o-ZrRuP was studied in DFT (r2SCAN), where its electric field gradient Vzz at Zr equals -4.69 ×10²¹ V/m², its asymmetry parameter η of the Zr EFG tensor equals 0.15, its modulus of the zirconium nuclear quadrupole coupling e²Qq/h equals 20.0 MHz, its maximum zirconium nuclear quadrupole resonance (NQR) frequency equals 5.96 MHz, its electric field gradient Vzz at Ru equals 4.18 ×10²¹ V/m² and its asymmetry parameter η of the Ru EFG tensor equals 0.17.
rhombohedral Ca4Ga3 (R-3m) was studied in DFT (r2SCAN), where its C_abs/V of a small sphere in water (400–700 nm) equals 28 μm²/μm³ and its C_abs/V of a small sphere in water (700–1350 nm) equals 5.1 μm²/μm³.
Within r2SCAN+rVV10, cubic Cs2LiAcCl6 (Fm-3m) is found to have an electric field gradient Vzz at Cs of 0.00 ×10²¹ V/m², an electric field gradient Vzz at Li of 0.00 ×10²¹ V/m², an electric field gradient Vzz at Ac of 0.00 ×10²¹ V/m², an electric field gradient Vzz at Cl of 1.73 ×10²¹ V/m², an asymmetry parameter η of the Cl EFG tensor of 0.00 and a modulus of the chlorine nuclear quadrupole coupling e²Qq/h of 3.41 MHz.
Within r2SCAN+rVV10, tetragonal CsK2TaTe4 (I-42m) is found to have a Cs 5p electron count per atom (filled states) of 6.0, an occupied Cs 5p band center relative to the valence band maximum of -8.30 eV, a K 3p electron count per atom (filled states) of 6.0, an occupied K 3p band center relative to the valence band maximum of -13.90 eV, a Ta 5d electron count per atom (filled states) of 3.7 and an occupied Ta 5d band center relative to the valence band maximum of -1.91 eV.
Within r2SCAN+U+rVV10, monoclinic Mg2FeI6 (C2/m) is found to have a calculated band gap Eg of 2.6 eV.
MnGaB (Cmmm) was studied in DFT (r2SCAN), where its calculated band gap Eg equals 0.0 eV.
Within DFT (r2SCAN), tetragonal TiNiPtGa (I-4m2) is found to have a real part of the dielectric function at 633 nm of 13 and an imaginary dielectric function ε2(633 nm) of 24.
Within DFT (r2SCAN), orthorhombic Zr2Ir5Sn (Pbam) is found to have a dip position in the reflection spectrum of 690 nm and a reflectivity at the bottom of the spectral dip of 53 %.